Calculated properties

r²SCAN predicts that Al8 Cr4 Sc1 in I4/mmm has an absolute value of the nuclear quadrupole coupling constant of chromium of 12.2 MHz and a position of the highest-frequency peak in the chromium NQR spectrum of 6.12 MHz.
r²SCAN gives BaPtZn2Ge in I4mm an unscreened Drude ħω_p of 4.36 eV, a smallest eigenvalue of the unscreened plasma frequency tensor of 4.03 eV, an energy of the lowest-lying plasmon of 11.70 eV, a solar absorptivity of the opaque material of 42 %, a visible light transmittance of a 10 nm film of 20 % and a width of the energy range where the principal components of Re ε differ in sign of 0.00 eV.